First-principles data

At the optPBE-vdW level, a neutral sulfur monovacancy (VS) (next to 3 Hf) in a sheet of Hf$_2$TiS$_4$Se$_2$ (27 atoms per supercell, pure elements as reference) (remark: doubtful: it includes the strain energy of another functional's geometry) shows a formation energy of 3.13 eV. According to GGA-PBEsol, a neutral oxygen interstitial (O$_{i}$) in trigonal K$_3$ZrTa$_2$O$_9$ (space group #164) (45 atoms per supercell, pure elements as reference) has a formation energy of 1.18 eV. At the r²SCAN level, a neutral tin interstitial (Sn$_{i}$) in rhombohedral SrMg$_2$Ag$_2$Sn$_2$ (space group #166) (28 atoms per supercell, pure elements as reference) shows a formation energy of 1.48 eV. According to GGA-PBEsol, a neutral selenium monovacancy (VSe) (site 1 of 2) in triclinic K$_2$Cu$_3$Se$_4$O$_{12}$ (space group #2) (42 atoms per supercell, pure elements as reference) (remark: doubtful) has a formation energy of 3.97 eV. According to HSE06+D3(BJ), a neutral selenium interstitial (Se$_{i}$) in trigonal HfPt$_4$Se$_{10}$ (space group #164) (45 atoms per supercell, pure elements as reference) (remark: doubtful: it includes the strain energy of another functional's geometry) has a formation energy of 0.86 eV. At the r²SCAN level, a neutral selenium-on-tellurium antisite (SeTe) (site 1 of 3) in triclinic Hg$_6$SSe$_2$Te$_3$ (space group #1) (36 atoms per supercell, pure elements as reference) (remark: doubtful: it includes the strain energy of another functional's geometry) shows a formation energy of -0.23 eV. According to HSE, a neutral hafnium monovacancy (VHf) (next to 6 Hf, 2 Ir and 6 Zn) in orthorhombic Hf$_4$IrZn$_3$ (space group #47) (32 atoms per supercell, pure elements as reference) (remark: doubtful: it includes the strain energy of another functional's geometry) has a formation energy of 1.10 eV. At the DFT-LDA level, a neutral Ag vacancy (next to 6 Ag and 6 Cu) in Ag6Cu5Al (space group Amm2) (36-atom cell, from the pure elements) (remark: doubtful: it includes the strain energy of another functional's geometry) shows a formation energy of 1.36 eV. According to r2SCAN+D3(BJ)-ATM, a neutral titanium monovacancy (VTi) (site 3 of 4) in monoclinic HfTi$_5$C$_3$ (space group #12) (36 atoms per supercell, pure elements as reference) has a formation energy of 5.22 eV. According to r²SCAN, a neutral tellurium-on-lead antisite (TePb) (site 5 of 6) in monoclinic Pb$_6$Cd$_2$SeTe$_7$ (space group #6) (32 atoms per supercell, pure elements as reference) has a formation energy of 1.65 eV. At the r2SCAN+D3(BJ)-ATM level, a neutral oxygen interstitial defect (O$_{i}$) in rhombohedral CdS (space group #160) (supercell size: 40 atoms, chemical potential limit: S-rich) (remark: doubtful: it includes the strain energy of another functional's geometry) shows a formation energy of 0.15 eV. At the BEEF-vdW level, a neutral tungsten monovacancy (v$_{W}$) (next to 6 Te) in trigonal W$_2$V$_2$S$_5$Te$_3$ (space group #156) (36 atoms per supercell, pure elements as reference) (remark: doubtful: it includes the strain energy of another functional's geometry) shows a formation energy of 2.12 eV. At the rVV10 level, a neutral tantalum-on-molybdenum antisite (Ta$_{Mo}$) in hexagonal VMo$_2$TaS$_8$ (space group #187) (36 atoms per supercell, pure elements as reference) shows a formation energy of -0.51 eV. According to HSE, a neutral Mn-on-Zr antisite in Hf3Zr3MnSn2 (space group P31m) (27-atom cell, from the pure elements) (remark: doubtful: it includes the strain energy of another functional's geometry) has a formation energy of -1.61 eV. At the HSE level, a neutral zinc-on-yttrium antisite (ZnY) in tetragonal Y$_2$Pt$_3$ZnGa$_4$ (space group #115) (30 atoms per supercell, pure elements as reference) (remark: doubtful: it includes the strain energy of another functional's geometry) shows a formation energy of 3.49 eV. According to SevenNet-l3i5 (machine-learned potential), a neutral oxygen monovacancy (VO) (site 2 of 4) in monoclinic CaNbSi$_2$O$_7$ (space group #5) (33 atoms per supercell, pure elements as reference) has a formation energy of 5.41 eV.